compound, system, functional, remark, result
H3PO4-mediated hydrolytic scission of the Si–O bond in aqueous Si(OH)3-OHf(OH)3 (a molecular model of hafnium silicate), "3 additional explicit water molecules, 1 M etchant, associative mechanism", PBE0-D3(BJ)/SMD//B3LYP-D4, "this method missed its lab check; in ωB97M-V/SMD it lies below a neighboring minimum, so is no barrier from that side; includes the metal's uptake of water; the metal may hold too few waters; forms with a further bridge, which can be much lower, were left out", "Gibbs energy of the first transition state relative to the separated reactants (Si-O forms and 2 H transfers, 25 °C) 5.6 kJ/mol; Gibbs energy of the second transition state relative to the separated reactants (Si-O breaks, 25 °C) 11.0 kJ/mol"
the reaction Ta(CH3)3Cl2* → Ta(CH3)3Cl* + Cl* on Si-terminated TaSi2(10-12) precovered with 6.5 I per nm², 1.53 nm² cell, r²SCAN+rVV10//rev-vdW-DF2, "the same calculation in rev-vdW-DF2 missed its lab check on clean surfaces' barriers; the surface itself rearranges; an adsorbed state may be short-lived; the saddle has no imaginary mode on a rigid slab; the layer rearranges into a higher form than its reference, and a lower one may exist; the search may have missed a lower arrangement of the layer; the saddle is mainly another motion than the bond's breaking", activation barrier from the adsorbed reactant 1.70 eV
interstitial H near the SiO2/Si(001) interface, "interface 1, 0.5 Å deep in Si, 2 bonded Si neighbours when charged +1, 1 when charged -1", DFT-HSE06, one site in one model; its depth differs with its charge, "net spin moment (charge state -1) 0.00 μB; length of the H atom's shortest bond, to Si (charge state -1) 1.682 Å; intrinsic atomic orbital (IAO) charge of the H atom (charge state -1) -0.29 e"
AlN (P63mc) with P on 2.78% of the N sites (1.3×10²¹ cm⁻³), "periodic array of neutral dopants, at the undoped r2SCAN lattice, no spin-orbit coupling", TASK on r²SCAN geometries, not checked against measurements; the valence band edge is ill-defined, computed mean energy of the P p level in the gap (above the valence band edge) 0.54 eV; computed bottom of the P p level in the gap (above the valence band edge) 0.21 eV; computed top of the P p level in the gap (above the valence band edge) 0.80 eV; filling of the P p level in the gap 100 %; share on P of the P p level in the gap 37 %
Al(C2H5)2(Cp)* → Al(C2H5)(Cp)* + C2H5* on the Al/Ir-terminated IrAl(110) surface, -, harmonic transition-state theory on optB88-vdW//rev-vdW-DF2, "the same calculation in rev-vdW-DF2 missed its lab check on barriers; an adsorbate's ring lies on the surface, and has nearly left its metal", "log10 of the forward rate constant in s⁻¹ (200 °C) 8.2; log10 of the forward rate constant in s⁻¹ (300 °C) 9.2; log10 of the forward rate constant in s⁻¹ (400 °C) 9.8; log10 of the backward rate constant in s⁻¹ (300 °C, per site at unit coverages) 5.2"
gaseous GaMe(OMe)2, name: dimethoxo(methyl)gallium, G0W0@ωB97X-D3(BJ)//ωB97X-D3(BJ), not checked against measurements, "binding energy of occupied level 14 (counted from the highest, with levels of like energy grouped) 26.2 eV; binding energy of occupied level 15 (counted from the highest, with levels of like energy grouped) 30.3 eV"
hydroxylated β-Ga2O3(010) facet with 5.8 terminal OH and 5.8 bridging OH per square nanometre, "reaction O-H* + SiH3(NiPr2) → O-SiH3* + HNiPr2 (first ligand exchange), A_cell = 1.37 nm²", r²SCAN+rVV10, not checked against measurements, "adsorption energy before reaction (negative if bound) -0.84 eV; reaction energy (from the separated reactants to the separated products, at the best site found) -0.81 eV"
intermediate formed when Ta(CH3)2Br3 undergoes gas-phase ligand exchange with Al(CH3)3 to yield Ta(CH3)3Br2 and Al(CH3)2Br, "on the singlet surface, new bonds made with the old ones still present", ωB97M-V//ωB97X-D3(BJ), not checked against measurements, enthalpy at 298 K relative to the separated reactants -36.9 kJ/mol
amorphous InGaZnO4 with a surface OH density of 6.9 nm⁻², "band of the Zn-C stretch of CH2 bonded to C and Zn (mixed with the Ga-O stretch of O bonded to Ga, In and Zn; one mode per cell) at the reacting site before the step O-H* + O-ZnEt* → (O)2Zn* + C2H6 (earlier: ZnEt2 binds at O-H and loses Et as C2H6), 1.2 nm² per periodic cell", DFT-PBEsol, "not checked against measurements; one small patch, and a learned potential made the glass; rough, from few k-points", "infrared intensity (per cell, summed over both in-plane directions) 49 km/mol"
4H-SiC, "calcium replacing silicon, 4H polytype, charge 0, spin 1, on the quasi-cubic site of Si, about Cs symmetry, nucleus: Si with 4 C at 1.87 to 1.89 Å, 4.49 Å from the atom with the most spin, mean of 2 alike", DFT-HSE06, the isotropic part lacks core polarization, isotropic ²⁹Si hyperfine coupling a -4.55 MHz; axial ²⁹Si hyperfine coupling b (A∥ = a + 2b) -1.05 MHz
Mn_Mo–H_ad complex in free-standing monolayer 2H-MoTe2, -, rev-vdW-DF2, the same atoms are lower as another defect; its spin or shape changed in this method; not checked against measurements, binding energy (positive if they attract) (between neutral defects) 0.61 eV
CH3OH adsorbed on Mo(321) precovered with 2.7 CH2CHCH2 per nm², 1.11 nm² cell, rev-vdW-DF2, this method missed its lab check on clean surfaces, adsorption energy (negative if bound) -0.74 eV; change in adsorption energy from the clean surface (positive if weaker) 0.30 eV